Calculated properties

Compound	Space group	Case	Functional	Volume strain ε_V [%]
3R-tungsten(IV) selenide	-	at p = 2 GPa	PBE+D3(BJ)	-3.399
Cd1 O2 Sn1	P4mm	at p = 0.5 GPa	r²SCAN+D3(BJ)	-1.441
Ge2 Zn3	P4/mbm	at p = 12 GPa	DFT-PBE	-13.66
Al1 B7 N8	P-6m2	at p = 3 GPa	PBE+D3(BJ)	-7.645
ordered W0.5Mo0.5	R-3m	at p = 6 GPa	DFT-PBEsol	-2.040
Hf2 O6 Ti1	P-3m1	at p = 15 GPa	DFT-PBEsol	-5.002
ordered AlIn0.5Ga0.5O3	R3	at p = 4 GPa	DFT-PBEsol	-1.825
Mn1 Nb1 P2	P-3m1	at p = 1.5 GPa	DFT-PBE	-1.011
ordered SrZr0.5Ti0.5O3	P4/mmm	at p = 4 GPa	DFT-PBEsol	-2.199
As1 Cl1 In1 Sc1	R3m	at p = 2 GPa	rev-vdW-DF2	-6.969
Ca1 Hf2 S6 W2	P4/mmm	at p = 15 GPa	DFT-PBEsol	-11.20
h-boron nitride	-	at p = 4 GPa	rev-vdW-DF2	-7.771